DFT results

Calculations on trigonal Ga2Pb (space group No. 164) with LAK yield a calculated energy gap of 0.00 eV. Calculations on rhombohedral La2FeGaO6 (space group No. 148) with DFT (PBE) (remark: not the ground state) yield a calculated energy gap of 0.49 eV. With DFT-LDA, we obtain for monoclinic Ga4PAsSb2 (space group No. 6) a calculated energy gap of 0.00 eV. With revPBE, we obtain for tetragonal SnSi2Ge3 (space group No. 119) (remark: doubtful: the gap is so narrow that the bands may be crossed or inverted) a calculated energy gap of 0.05 eV. When unstrained PbTe (rock salt, Fm-3m) is measured, the band gap is 0.32 eV (300 K). Calculations on rocksalt PbTe (space group No. 225) (+2.4% biaxial strain in the (111) plane) with GW (G0W0 from PBE) yield a calculated energy gap of 0.57 eV. Calculations on wurtzite SnC with DFT (PBE) yield a calculated energy gap of 0.77 eV. With PBE+D3(BJ), we obtain for rocksalt LaN (+2% biaxial strain in the (001) plane) a calculated energy gap of 0.00 eV. With r2SCAN meta-GGA, we obtain for monoclinic ordered CoGe1.75Si0.25 (space group No. 5) (+1.5% uniaxial strain along [100]) a calculated energy gap of 0.00 eV. With HSE06@PBE, we obtain for 2H-AuAlO2 (space group No. 194) (+0.5% biaxial strain in the (0001) plane) a calculated energy gap of 1.61 eV. With DFT (PBE), we obtain for trigonal VHfTaC3 (space group No. 156) (+0.5% biaxial strain in the (0001) plane) a calculated energy gap of 0.00 eV. With DFT (PBE), we obtain for MoIrSiGe (space group Pmm2) (at 9 GPa) a calculated energy gap of 0.00 eV. With DFT (PBE), we obtain for orthorhombic BaCaCu2O4 (space group No. 38) (at 4 GPa) a calculated energy gap of 0.00 eV. With DFT-LDA, we obtain for hexagonal Fe7Mo (space group No. 187) (at 4 GPa) a calculated energy gap of 0.00 eV. Calculations on PtPdNi2 (space group I-4m2) with DFT (PBEsol) yield a calculated energy gap of 0.00 eV. With DFT (PBEsol), we obtain for cubic CaCd4La (space group No. 216) a calculated energy gap of 0.00 eV. With r2SCANh, we obtain for hexagonal SnZnS2 (space group No. 187) a calculated energy gap of 1.20 eV. With PBEsol+U, we obtain for tetragonal Ti2CO2 (space group No. 119) (+1% uniaxial strain along [100]) a calculated energy gap of 0.94 eV. With HSE03, we obtain for cubic TiSiO4 (space group No. 216) a calculated energy gap of 5.44 eV. With PBE0@PBE, we obtain for monoclinic ZnCdSn2O6 (space group No. 8) (-2.25% uniaxial strain along [001]) a calculated energy gap of 3.21 eV. Calculations on orthorhombic ordered TiSi0.5Ge0.5 (space group No. 51) (-1% biaxial strain in the (010) plane) with WC yield a calculated energy gap of 0.00 eV. In experiments on unstrained ZrIrSi (C37 (Co2Si type), Pnma), the band gap is 0 eV (a metal, no gap). Calculations on orthorhombic ZrIrSi (space group No. 62) (on the lattice of TaIrSi) with DFT (PBEsol) yield a calculated energy gap of 0.00 eV. Calculations on a 2D sheet of ordered SnS0.75Se0.25 with HSE06 hybrid DFT yield a calculated energy gap of 1.42 eV. Calculations on YSc5N6 (space group Pmmm) (-0.8% biaxial strain in the (001) plane) with DFT (PBEsol) yield a calculated energy gap of 0.00 eV. With DFT (PBEsol), we obtain for monoclinic Zr2TiGeO8 (space group No. 8) (-3.6% biaxial strain in the (010) plane) a calculated energy gap of 3.12 eV.